DFT results

tetragonal lithium zinc phosphate (LiZnPO4) (#82) was studied in SevenNet-l3i5+D3(BJ) (machine-learned potential), where its formation energy equals -2.17 eV per atom. Within r2SCAN meta-GGA, rhombohedral Ni3IrY2 (#166) (constrained to the Sc2IrNi3 lattice) is found to have an electron-phonon resistivity at 300 K of 28.7 μΩ cm. orthorhombic Ta2SiC (#71) was studied in DFT (PBEsol) (remark: without LO-TO splitting), where its highest Γ-point phonon frequency equals 773 cm^-1. Experimentally, Ga2O3 (C2/m) has a formation enthalpy of -1083.3 kJ/mol, or -2.2455 eV/atom (298 K). Within r2SCAN meta-GGA, alpha-Ga2O3 (R-3c) is found to have a formation energy of -2.07 eV per atom.